Calculated properties

gaseous Co(tmeda)Cl2, tmeda: tetramethylethylenediamine by PBE0-D3(BJ) -> Co-N distance (centre to ligand) 2.128 Å, Co-Cl distance (centre to ligand) 2.201 Å, intrinsic atomic orbital charge on the central Co 1.18 e, Bader charge on the central Co 1.18 e
the gas-phase protolysis Co(tmeda)Cl2 + N2H4 → Co(NH2NH)(tmeda)Cl + HCl, tmeda: tetramethylethylenediamine by ωB97X-D3(BJ) -> Co-N distance (new bond in the first product) 1.87 Å, Co-N Mayer bond order (new bond in the first product) 0.87, Hirshfeld charge on the Co in the first product 0.25 e, H-Cl distance (new bond in the second product) 1.28 Å, H-Cl Mayer bond order (new bond in the second product) 0.99